Computed values

Neutral Sr_{Ca} (3-fold site) in triclinic Zn2Ca3Sr2 [P-1, triclinic] (35-atom simulation cell, with respect to the elemental phases) was studied in r2SCAN+rVV10 (remark: doubtful: it includes the strain energy of another functional's geometry), where its formation energy equals 0.1 eV.

Within HSE06, neutral V_{Cr} in tetragonal Cr2CeCSi2 [P4/mmm, tetragonal] (24-atom simulation cell, with respect to the elemental phases) (remark: doubtful: it includes the strain energy of another functional's geometry) is found to have a formation energy of 1.4 eV.

Neutral V_{Se} (site 5 of 5) in triclinic Mo4SSe5Te2 [P1, triclinic] (24-atom simulation cell, with respect to the elemental phases) was studied in LDA (remark: doubtful: it includes the strain energy of another functional's geometry), where its formation energy equals 3.4 eV.

Within LDA, neutral Rb_{i} in orthorhombic Rb2Li4SbBi [Pmm2, orthorhombic] (32-atom simulation cell, with respect to the elemental phases) (remark: doubtful: it includes the strain energy of another functional's geometry) is found to have a formation energy of 0.9 eV.

Within PET-OMat-S (machine-learned potential), neutral H_{i} in trigonal Ag2LaSrGe2 [P-3m1, trigonal] (24-atom simulation cell, with respect to the elemental phases) is found to have a formation energy of -0.2 eV.

Within PBEsol, neutral Ar_{i} in hexagonal SnZr3Te8 [P6_3mc, hexagonal] (24-atom simulation cell, with respect to the elemental phases) is found to have a formation energy of 1.9 eV.

Neutral Te_{i} in monoclinic Pb7Se4Te3 [Cm, monoclinic] (42-atom simulation cell, with respect to the elemental phases) was studied in HSE06, where its formation energy equals 2.0 eV.

Within SevenNet-0 (machine-learned potential), neutral F_{i} in orthorhombic GaCuSiO4 [I2_12_12_1, orthorhombic] (28-atom simulation cell, with respect to the elemental phases) (remark: doubtful: it relaxed to a cell whose proportions differ from the given one's by over 8%) is found to have a formation energy of -2.3 eV.

Within HSE06, neutral V_{Zr} (site 1 of 2) in monoclinic Zr4N5 [C2/m, monoclinic] (27-atom supercell, N-rich conditions) (remark: doubtful: it includes the strain energy of another functional's geometry) is found to have a formation energy of 3.2 eV.

Neutral Mg_{Zn} (site 3 of 3) in monoclinic Zn5MgO6 [C2/m, monoclinic] (36-atom simulation cell, with respect to the elemental phases) was studied in SevenNet-l3i5 (machine-learned potential), where its formation energy equals -2.8 eV.

Within PBEsol, neutral V_{Bi} (4-fold site) in orthorhombic Bi2OS2 [Cmc2_1, orthorhombic] (30-atom simulation cell, with respect to the elemental phases) is found to have a formation energy of 3.5 eV.

Within r2SCAN, a neutral O vacancy (5-fold site) in Ba2CuWO6 [I4/mmm] (30-atom cell, from the pure elements) is found to have a formation energy of 3.9 eV.

Within PBEsol, neutral V_{Se} (3-fold site) in monoclinic SnTa2Se4 [Cm, monoclinic] (35-atom simulation cell, with respect to the elemental phases) is found to have a formation energy of 2.5 eV.

Neutral V_{Ti} in trigonal Al3Ru6TaTi2 [P-3m1, trigonal] (36-atom simulation cell, with respect to the elemental phases) was studied in r2SCAN, where its formation energy equals 5.3 eV.

Neutral V_{Ga} (site 4 of 7) in rhombohedral AlGa7As7Sb [R3m, rhombohedral] (48-atom simulation cell, with respect to the elemental phases) was studied in LDA (remark: doubtful: it includes the strain energy of another functional's geometry), where its formation energy equals 3.4 eV.

Neutral V_{Si} (site 3 of 4) in tetragonal Ge5Si7 [P-4m2, tetragonal] (48-atom supercell, Ge-rich conditions) was studied in HSE06 (remark: doubtful: it includes the strain energy of another functional's geometry), where its formation energy equals 3.6 eV.

Neutral Ti_{Pd} in tetragonal GaPdCoTi [I-4m2, tetragonal] (32-atom simulation cell, with respect to the elemental phases) was studied in MACE-MPA-0 (machine-learned potential), where its formation energy equals 0.8 eV.

Within revTPSS, neutral Cr_{Mo} in orthorhombic Cr3MoV4 [Pmmm, orthorhombic] (32-atom simulation cell, with respect to the elemental phases) (remark: doubtful: it includes the strain energy of another functional's geometry) is found to have a formation energy of 0.1 eV.

Within PET-OMat-S+D3(BJ) (machine-learned potential), neutral V_{S} (site 2 of 2) in orthorhombic ordered Mg0.5Zn0.5S [Pna2_1, orthorhombic] (32-atom simulation cell, with respect to the elemental phases) is found to have a formation energy of 4.0 eV.

Neutral V_{Ge} (next to 2 Ge and 2 Sn) in monoclinic ordered Sn0.5Ge0.5 [Cm, monoclinic] (36-atom supercell, Sn-rich conditions) was studied in r2SCAN+SOC (remark: doubtful: it includes the strain energy of another functional's geometry), where its formation energy equals 1.7 eV.

Within PBEsol, neutral Sb_{Ga} in orthorhombic Ga2Hf5Sb [Fmmm, orthorhombic] (32-atom simulation cell, with respect to the elemental phases) is found to have a formation energy of -0.3 eV.

Neutral V_{Sn} (site 1 of 4) in trigonal Sn12GeSiO16 [P3m1, trigonal] (30-atom simulation cell, with respect to the elemental phases) was studied in r2SCAN, where its formation energy equals 3.7 eV.

Neutral Se_{Te} (next to 3 Cd and 1 Pb) in orthorhombic Cd3PbSeTe3 [Pmm2, orthorhombic] (32-atom simulation cell, with respect to the elemental phases) was studied in PBEsol, where its formation energy equals -0.4 eV.

Within r2SCAN, neutral V_{Hf} (site 1 of 3) in a sheet of ZrHf3S2Se6 (36-atom simulation cell, with respect to the elemental phases) (remark: doubtful: the cell, or its vacuum, may be too small for this result) is found to have a formation energy of 8.3 eV.

Neutral H_{i} in monoclinic Sn4Cu3Ag9 [Pm, monoclinic] (32-atom simulation cell, with respect to the elemental phases) was studied in r2SCAN+D3(BJ)-ATM, where its formation energy equals 0.7 eV.

Neutral V_{Ca} in tetragonal Al3Ga4ZnCa2 [P-4m2, tetragonal] (30-atom simulation cell, with respect to the elemental phases) was studied in r2SCAN+D3(BJ)-ATM (remark: doubtful: it includes the strain energy of another functional's geometry), where its formation energy equals 2.8 eV.

Within PBEsol, neutral Pt_{Au} in tetragonal AuPt2Sc3 [P4/mmm, tetragonal] (24-atom simulation cell, with respect to the elemental phases) is found to have a formation energy of -0.6 eV.

Within PET-OMAD-S (machine-learned potential), neutral V_{Sc} (next to 2 P, 1 S and 3 Sb) in monoclinic Sc4Sb2PS [P2/m, monoclinic] (32-atom simulation cell, with respect to the elemental phases) is found to have a formation energy of 3.3 eV.

Within PBEsol, neutral Mo_{Co} in tetragonal Ni2CoMoSi5 [I-4m2, tetragonal] (45-atom simulation cell, with respect to the elemental phases) is found to have a formation energy of 2.2 eV.

Within vdW-DF-cx, neutral V_{Ga} (next to 3 P and 1 Sb) in monoclinic Ga3In2PSb4 [Cm, monoclinic] (30-atom simulation cell, with respect to the elemental phases) (remark: doubtful: it includes the strain energy of another functional's geometry) is found to have a formation energy of 2.2 eV.

Within r2SCAN, neutral Ru_{P} in trigonal RuSc6P2 [P31m, trigonal] (27-atom simulation cell, with respect to the elemental phases) is found to have a formation energy of 2.4 eV.

Neutral V_{Si} (5-fold site) in tetragonal ZnCu4Sr2Si3 [P-4m2, tetragonal] (30-atom simulation cell, with respect to the elemental phases) was studied in SevenNet-l3i5 (machine-learned potential), where its formation energy equals 1.3 eV.